Computed values

compound  system  theory  remark  gas insertion energy E_ins (w.r.t. the free gas, negative for binding) [eV]  zero-point energy correction to the solution energy [eV]
porous organosilicate glass (SiCOH) with a CH3:Si ratio of 2:3 (Si₂₇C₁₈O₄₅H₅₄ model)  one He atom, most stable site in a single supercell, center 2.72 Å from the nearest unperturbed host atom, shortest guest–host distance d(He–H) = 2.75 Å  r²SCAN+rVV10  not checked against measurements; the glass is a bond-switching model  -0.03  0.01